DFT results

formula & theory & remark & formation energy E$_f$ with respect to solid zirconium and gaseous CH$_4$ and H$_2$ [eV] \\
\hline
Zr(cyclo[CCHCHCHCH])(CH3)2Cp adsorbed on Al-terminated D023-ZrAl3(110) & r²SCAN+rVV10//rev-vdW-DF2 & the same calculation in rev-vdW-DF2 missed its lab check & 11.26 \\